* CuMnBiSe3(010) surface (P2_1/m, No. 11), 7.9 Å thin film: DFT-HSE06 (remark: not the ground state) mean distance to the closest neighbouring atom 2.522 Å, height difference between the highest and lowest nuclei in the film 7.376 Å, shortest interatomic contact 2.344 Å
* Sr3Ca4(101) surface (I4/mmm, No. 139), 9.0 Å thin film: DFT-r2SCAN mean distance to the closest neighbouring atom 3.887 Å, height difference between the highest and lowest nuclei in the film 8.244 Å, shortest interatomic contact 3.736 Å
* Zr4CoPd (P4/mcc), (101) surface, 4.1 Å film: DFT-r2SCAN mean distance to the closest neighbouring atom 2.524 Å, height difference between the highest and lowest nuclei in the film 2.587 Å, shortest interatomic contact 2.335 Å
* B19 VPt (Pmma), (001) surface, 9.5 Å film: DFT-r2SCAN mean distance to the closest neighbouring atom 2.645 Å, height difference between the highest and lowest nuclei in the film 7.708 Å, shortest interatomic contact 2.629 Å